crystal	symmetry	system	theory	remark	result
Hf3ZrS8	P-42m	-	RPBE	doubtful: it includes the strain energy of another functional's geometry	formation energy -1.21 eV per atom
CeLiBi	F$\bar{4}$3m	-	PET-OMat-S (machine-learned potential)	-	volume 27.1 Å³ per atom
InAl$_{2}$P$_{3}$	P3m1	+1% uniaxial strain along [1-100]	GW (G₀W₀@PBE)	-	calculated smallest direct gap 2.365 eV
B$_{2}$NP	P3m1	-	PET-OMAD-S (machine-learned potential)	without LO-TO splitting	highest zone-center phonon frequency 964 cm⁻¹